Calculated properties

Q: What does ωB97M-V//ωB97X-D3(BJ) give for gaseous Cu(OEt) (name: ethoxocopper)?
A: The Cu 4s character of the added electron's orbital in the geometry-optimised anion is 70 %, the O 2p character of the added electron's orbital in the geometry-optimised anion is 8 %, the Cu 3d character of the added electron's orbital in the geometry-optimised anion is 5 %, the added-electron orbital character not attributable to occupied free-atom shells (geometry-optimized anion) is 15 % and the rms radius of the anion orbital holding the extra electron after geometry relaxation is 2.2 Å.

Q: What does ωB97M-V//ωB97X-D3(BJ) give for gaseous Cu(OtBu) (name: (tert-butoxo)copper)?
A: The Cu 4s character of the added electron's orbital in the geometry-optimised anion is 71 %, the O 2p character of the added electron's orbital in the geometry-optimised anion is 8 %, the Cu 3d character of the added electron's orbital in the geometry-optimised anion is 4 %, the added-electron orbital character not attributable to occupied free-atom shells (geometry-optimized anion) is 14 % and the rms radius of the anion orbital holding the extra electron after geometry relaxation is 2.3 Å.

Q: What does ωB97M-V//ωB97X-D3(BJ) give for gaseous Cu(acac) (name: (acetylacetonato)copper)?
A: The Cu 4s character of the added electron's orbital in the geometry-optimised anion is 77 %, the added-electron orbital character not attributable to occupied free-atom shells (geometry-optimized anion) is 15 % and the rms radius of the anion orbital holding the extra electron after geometry relaxation is 2.4 Å.

Task: estimate the ωB97M-V//ωB97X-D3(BJ) result for gaseous CuCp (name: (cyclopentadienyl)copper) (remark: a structure keeps a stray imaginary mode).
Answer: Cu 4s character of the added electron's orbital in the geometry-optimised anion 86 %, added-electron orbital character not attributable to occupied free-atom shells (geometry-optimized anion) 8 % and rms radius of the anion orbital holding the extra electron after geometry relaxation 2.3 Å